DFT results

We ran DFT-PBEsol on PdPb2 [I4/mcm] (-0.5% biaxial strain in the (001) plane) and found that its DOS within ~0.2 eV of E_F is 0.485 states/eV per atom, its E_strain is 0.468 meV per atom and its avg. in-plane stress (+ = tension) is -0.641 GPa. When Nb3Si4Zr [Pm] is calculated with DFT-PBEsol, the DOS within ~0.2 eV of E_F is 0.519 states/eV per atom. We ran DFT-PBE on CdCu2HfO4 [P4mm] and found that its DOS within ~0.2 eV of E_F is 0.200 states/eV per atom. We ran optB86b-vdW on GePb3Sn2 [P3m1] (at 2 GPa) and found that its DOS within ~0.2 eV of E_F is 0.181 states/eV per atom.